TiMo (Cmmm, No. 65) | MS2 (remark: doubtful: it includes the strain energy of another functional's geometry) | ΔHf: -0.05 eV/atom